At the rev-vdW-DF2 level, the reaction Al(CH3)ClF* → AlClF* + CH3* on Al-terminated Al3Ta(110) (remark: this method missed its lab check) shows an activation barrier from the adsorbed reactant of 0.87 eV and an energy of the transition state relative to the gas-phase reactant of -1.18 eV.

At the optB88-vdW//rev-vdW-DF2 level, the reaction Ir(EtCp)(CO)* → Ir(CO)* + (EtCp)* on Ir(111) (remark: the same calculation in rev-vdW-DF2 missed its lab check) shows an activation barrier from the adsorbed reactant of 0.74 eV.

According to r²SCAN+rVV10//rev-vdW-DF2, the loss of one H atom from adsorbed CH2NH2 to the Ni(111) surface, leaving CH2NH* and H* (remark: the same calculation in rev-vdW-DF2 missed its lab check) has an activation barrier from the adsorbed reactant of 1.14 eV.

According to rev-vdW-DF2, CHOH* dissociation to CH* + OH* on Si-terminated MoSi2(112) (tetragonal phase) (remark: this method missed its lab check; the surface itself rearranges) has an activation barrier from the adsorbed reactant of 0.60 eV.

At the r²SCAN+rVV10//rev-vdW-DF2 level, the decomposition of chemisorbed or physisorbed Al(C2H5)I to surface-bound Al(C2H5) and I on Al/Sc-terminated Al3Sc(111) (remark: the same calculation in rev-vdW-DF2 missed its lab check) shows an activation barrier from the adsorbed reactant of 0.02 eV.

At the optB88-vdW//rev-vdW-DF2 level, the reaction Ru(PhEt)* → Ru(cyclo[C(CH2CH2)CHCHCHCHCH])* + H* on Ru(10-15) (PhEt: ethylbenzene) (remark: the same calculation in rev-vdW-DF2 missed its lab check) shows an activation barrier from the adsorbed reactant of 0.44 eV.

At the RPBE//rev-vdW-DF2 level, the reaction Co(tmeda)Cl2* → CoCl2* + tmeda* on Al/Co-terminated CoAl(110) (tmeda: tetramethylethylenediamine) (remark: may include the slab's own magnetism; only an estimate, as no saddle converged) shows an activation barrier from the adsorbed reactant of 0.87 eV and an energy of the transition state relative to the gas-phase reactant of 0.71 eV.

At the optB88-vdW//rev-vdW-DF2 level, the reaction Ta(NH)Cl5* → Ta(HCl)NCl4* on N-terminated ε-TaN(10-11) (remark: the same calculation in rev-vdW-DF2 missed its lab check; the path may rise further; only an estimate, as no saddle converged; the top lies below the separated reactants or products) shows an activation barrier from the adsorbed reactant of 0.63 eV.